OFR2 predicts that Y3C (R-3m) has a density of electronic states g(E) within roughly 0.2 eV on either side of the Fermi level of 1.130 states/eV per atom and an average v_F of 1.777 10⁵ m/s.
EAM (force field) gives CuAl6 (I4/mmm) (-2.25% equibiaxial strain in (001), other strain components zero) an elastic strain energy of 11.39 meV per atom and a direction-averaged in-plane stress σ_ip (positive for tension) of -5.814 GPa.
r2SCAN predicts that Cr2B3 (Cmcm) (-0.5% uniaxial strain parallel to [010]) has a distance from boron to the furthest atom in its first coordination sphere of 1.761 Å and a mean transverse strain ε_trans of 0.122 %.
LAK predicts that LaCuS3 (R-3c) (remark: doubtful: it includes the strain energy of another functional's geometry) has a heat of formation of -1.24 eV atom⁻¹.